First-principles data

MnP-type IrSi [Pnma], +1.5% biaxial strain in the (001) plane, other dimensions held by TM → D(E) averaged from about 0.2 eV below to about 0.2 eV above E_F 0.424 states/eV per atom, strain-induced change in total energy 10.10 meV atom⁻¹, average in-plane normal stress (+ tensile, − compressive) 7.614 GPa
tetragonal BeCaO₂ [I4̄2d, tetragonal] by TM → volume per atom 10 Å3/atom
orthorhombic NbNi₅Mo₆ [Immm, orthorhombic] by PET-OMat-S (machine-learned potential) → frequency of the lowest Γ-point optical mode (negative values denote imaginary frequencies) -63.01 cm⁻¹
orthorhombic Cu₃Ag₂Sn [Amm2, orthorhombic], +2.4% uniaxial strain parallel to [100] by WC → D(E) averaged from about 0.2 eV below to about 0.2 eV above E_F 0.290 states/eV per atom
tetragonal Co₂AgCu [I4̄m2, tetragonal] by HSEsol (remark: doubtful: the cells may be in different spin or electronic states, so their differences needn't come from the stated change) → D(E) averaged from about 0.4 eV below to about 0.4 eV above E_F 0.286 states/eV per atom, electron spin polarization in an energy window around E_F -19.35 %, maximum atom-resolved spin moment 2.100 Bohr magnetons
Ga2Al3BN6 [R3] by DFT (PBEsol) → formation energy per atom -1.1 eV atom⁻¹
orthorhombic Mn₂Fe₅Pd [Imm2, orthorhombic] by SevenNet-0 (machine-learned potential) (remark: not the ground state) → formation energy per atom 0.0 eV atom⁻¹
trigonal P₂Se₃ [P3̄m1, trigonal], at the lattice parameters of As₂Se₃ by rev-vdW-DF2 → calculated band-gap energy 0.0 eV